Sc3Sb2Te (P-3m1) by DFT-HSE06 → density of states N(E) averaged over approximately E_F ± 0.2 eV 0.315 states/eV per atom, VRH shear modulus G 42.66 GPa, polycrystalline Young's modulus (Hill) 106.3 GPa, elastic stiffness coefficient c11 124.1 GPa, elastic stiffness coefficient c12 37.35 GPa, elastic stiffness coefficient c13 49.02 GPa
Cu3Ag (I4/mmm), constrained to the Cu3In lattice by PBEsol+SOC → density of states N(E) averaged over approximately E_F ± 0.2 eV 0.323 states/eV per atom
Nb4GaC2 (R-3m), +2% uniaxial strain along [11-20] by N12 → density of states N(E) averaged over approximately E_F ± 0.2 eV 0.425 states/eV per atom
Y3Co2In3 (P-62m) by HISS → density of states N(E) averaged over approximately E_F ± 0.2 eV 0.474 states/eV per atom
PdV2Se6 (C2/m) by rev-vdW-DF2 → density of states N(E) averaged over approximately E_F ± 0.2 eV 0.683 states/eV per atom
WO3 (P6/mmm), constrained to the UO3 lattice by SCAN+rVV10 → density of states N(E) averaged over approximately E_F ± 0.2 eV 0.121 states/eV per atom
SrAuSn2 (Cmcm), uniaxial [100] strain of +2% by r2SCAN+D3(BJ) → density of states N(E) averaged over approximately E_F ± 0.2 eV 0.309 states/eV per atom
HfZr3Ni2Ge2Si2 (Cm) by r2SCAN+rVV10 → density of states N(E) averaged over approximately E_F ± 0.2 eV 0.544 states/eV per atom
CdIr2Ga2 (P4/mbm), constrained to the MgIr2Ga2 lattice by vdW-DF2 → density of states N(E) averaged over approximately E_F ± 0.2 eV 0.257 states/eV per atom
VTaCSe2 (P3m1) by LDA (VWN) → density of states N(E) averaged over approximately E_F ± 0.2 eV 0.233 states/eV per atom
InAl3N3Sb (Cm) by HISS → density of states N(E) averaged over approximately E_F ± 0.2 eV 0.101 states/eV per atom
Pt6InAl (P4/mmm) by WC → density of states N(E) averaged over approximately E_F ± 0.2 eV 0.721 states/eV per atom
CrB-type YSi by DFT-HSE06 → density of states N(E) averaged over approximately E_F ± 0.2 eV 0.421 states/eV per atom, average electron speed at the Fermi level 5.202 10⁵ m/s, VRH shear modulus G 72.32 GPa, polycrystalline Young's modulus (Hill) 172.8 GPa, polycrystalline Poisson's ratio ν (Hill average) 0.195, longitudinal wave velocity of the polycrystalline aggregate 6.506 km s⁻¹
YRu2AsP (I4mm) by DFT-r2SCAN → density of states N(E) averaged over approximately E_F ± 0.2 eV 0.354 states/eV per atom
InGa2TiP4 (P-42m), constrained to the InGa2AlP4 lattice by HLE17 → density of states N(E) averaged over approximately E_F ± 0.2 eV 0.109 states/eV per atom, near-E_F spin polarization 100 %, max. atomic spin moment m_s 0.966 μ_B
YRu (Pm-3m) by DFT-r2SCAN → density of states N(E) averaged over approximately E_F ± 0.2 eV 0.676 states/eV per atom, average electron speed at the Fermi level 6.902 10⁵ m/s, VRH shear modulus G 50.44 GPa, polycrystalline Young's modulus (Hill) 132.5 GPa, elastic stiffness coefficient c11 219.2 GPa, elastic stiffness coefficient c12 67.94 GPa
In4MnPd5 (P4/mmm), constrained to the Mg4MnPd5 lattice by DFT-PBEsol (remark: doubtful: two programs disagree under PBEsol) → density of states N(E) averaged over approximately E_F ± 0.2 eV 0.374 states/eV per atom, max. atomic spin moment m_s 3.761 μ_B
Sc3TaSn2 (P-3m1) by revTPSS → density of states N(E) averaged over approximately E_F ± 0.2 eV 0.995 states/eV per atom
Fe2NiSn (P4/mmm) by LAK → density of states N(E) averaged over approximately E_F ± 0.2 eV 0.584 states/eV per atom, average electron speed at the Fermi level 4.527 10⁵ m/s, near-E_F spin polarization -44.99 %, max. atomic spin moment m_s 2.952 μ_B
PdPtSi (P4/nmm) by MS-B86bl → density of states N(E) averaged over approximately E_F ± 0.2 eV 0.270 states/eV per atom
Ni2PdCuSn4 (P-3m1) by DFT-PBEsol → density of states N(E) averaged over approximately E_F ± 0.2 eV 0.487 states/eV per atom, VRH shear modulus G 46.62 GPa, polycrystalline Young's modulus (Hill) 123.6 GPa, elastic stiffness coefficient c11 160.4 GPa, elastic stiffness coefficient c12 97.38 GPa, elastic stiffness coefficient c13 93.16 GPa
MgCd3Ga5 (Fmm2) by HSEsol → density of states N(E) averaged over approximately E_F ± 0.2 eV 0.321 states/eV per atom
CoPtCu6 (P-6m2) by DFT (LDA) → density of states N(E) averaged over approximately E_F ± 0.2 eV 0.835 states/eV per atom, near-E_F spin polarization -56.91 %, max. atomic spin moment m_s 1.227 μ_B
Ni3Pd3InSn (Pm), ε_biax = -1% in the (010) plane by DFT-PBEsol → density of states N(E) averaged over approximately E_F ± 0.2 eV 0.827 states/eV per atom, E_strain 2.806 meV/atom, mean in-plane normal stress in the tension-positive convention -3.118 GPa